First-principles data

## second transition state in the aqueous oxidation of the Ge-H bond of Ge(SiH3)F2-H (a cluster model of SiGe) by H2O2, 3 further explicit waters, etchant at 1 mol/L, multistep oxidation; at this point: H-O forms, Ge-H breaks and O-O breaks
B3LYP-D4/C-PCM results
distance between the central Ge and the leaving H: 1.625 Å
imaginary frequency (absolute value): 753 cm-1

## the first transition state in the aqueous oxidation of the Ge-H bond of Ge(GeH3)F2-H (a cluster model of germanium) by H2O2, 3 further explicit waters, etchant at 1 mol/L, multistep oxidation; at this point: Ge-O forms and 2 H transfers
B3LYP-D4/C-PCM results
distance between the central Ge and the leaving H: 1.535 Å
imaginary frequency (absolute value): 592 cm-1
Ge···O distance for the bond being formed: 2.024 Å
attack angle relative to the bond to the leaving group: 91 degrees

## intermediate in the aqueous cleavage of the Ge-H bond of Ge(SiH3)F2-H (a cluster model of SiGe) by water, 3 further explicit waters, in pure water, associative path; at this point: adduct
B3LYP-D4/C-PCM results
distance between the central Ge and the leaving H: 1.534 Å
Ge–O bond distance (new bond): 1.857 Å
∠(new bond, bond to LG): 114 degrees

## the first intermediate in the aqueous cleavage of the Ge-H bond of Ge(GeH3)2(OH)-H (a cluster model of germanium) by OH⁻, 3 further explicit waters, etchant at 1 mol/L, associative path; at this point: adduct
B3LYP-D4/C-PCM results
distance between the central Ge and the leaving H: 1.540 Å

## gaseous Ge2H6, name: digermane
ωB97X-D3(BJ) results
distance between the central Ge atom and a coordinating H atom: 1.534 Å
separation between the germanium atoms: 2.403 Å
Ge-Ge-H angle (at the central atom): 110 degrees
H-Ge-H angle (at the central atom): 109 degrees

## gaseous GeH(OMe)2⁻, singlet, anion of: hydridodimethoxogermanium
ωB97X-D3(BJ) results
distance between the central Ge atom and a coordinating H atom: 1.628 Å
minimum Ge–O distance between central atom and ligand: 1.880 Å
longest Ge–O distance from the central atom to a ligand: 1.895 Å
smallest hydrogen–germanium–oxygen angle: 91 degrees
widest H–Ge–O angle: 95 degrees
angle between two Ge–O bonds: 98 degrees

## gaseous GeH3F, name: fluorogermane
ωB97X-D3(BJ) results
distance between the central Ge atom and a coordinating H atom: 1.530 Å
d(Ge–F): 1.746 Å
fluorine–germanium–hydrogen angle: 106 degrees
angle between two Ge–H bonds: 112 degrees

## the second transition state in the aqueous oxidation of the Ge-H bond of GeF3-H by peracetic acid, 3 further explicit waters, etchant at 1 mol/L, multistep oxidation; at this point: Ge-O forms
B3LYP-D4/C-PCM results
distance between the central Ge and the leaving H: 1.522 Å
imaginary frequency (absolute value): 62 cm-1
Ge···O distance for the bond being formed: 2.891 Å
attack angle relative to the bond to the leaving group: 71 degrees

## GeH(GeH₃)(OH)-H with aqueous solvation, before the bond indicated by the dash is attacked
B3LYP-D4/C-PCM results
distance between the central Ge and the leaving H: 1.545 Å

## second transition state in the aqueous cleavage of the Ge-H bond of Ge(SiH3)2F-H (a cluster model of SiGe) by OH⁻, 3 further explicit waters, etchant at 1 mol/L, associative path; at this point: Ge-H breaks and 2 H transfers
B3LYP-D4/C-PCM results
distance between the central Ge and the leaving H: 2.172 Å
imaginary frequency (absolute value): 774 cm-1

## second transition state in the aqueous oxidation of the Ge-H bond of Ge(OH)3-H by peracetic acid, 3 further explicit waters, etchant at 1 mol/L, multistep oxidation; at this point: H-O forms, Ge-H breaks and O-O breaks
B3LYP-D4/C-PCM results
distance between the central Ge and the leaving H: 1.640 Å
imaginary frequency (absolute value): 843 cm-1

## intermediate in the aqueous cleavage of the Ge-H bond of Ge(OH)3-H by HF2⁻, 3 further explicit waters, etchant at 1 mol/L, associative path; at this point: adduct
B3LYP-D4/C-PCM results
distance between the central Ge and the leaving H: 1.529 Å
Ge–F bond distance (new bond): 1.930 Å
∠(new bond, bond to LG): 90 degrees